Al at the Σ13 (431)[-111] symmetric tilt grain boundary in bcc Mo (0.99 solute atoms per nm²) was studied in RPBE (remark: the same calculation in r2SCAN missed its lab check), where its min. E$_{seg}$, E(most stable segregation site) − E(most stable site in bulk Mo) equals -0.11 eV.